DFT (r2SCAN) gives the Mg_Hf-F_O complex in HfO2 (hafnium oxide) in Pca2_1 (charge-state-specific ground-state geometry) (remark: not checked against measurements) a lowest eigenvalue of the elastic dipole tensor in charge state -1, with the Fermi level at the VBM (positive for lattice expansion) of -1.5 eV, an intermediate principal value of the force dipole tensor (elastic dipole, positive for dilation of the crystal) in the -1 charge state, EF at the valence band top of 1.3 eV and a largest principal value of the elastic dipole tensor in charge state -1 with the Fermi level at the VBM (positive for lattice expansion) of 3.5 eV.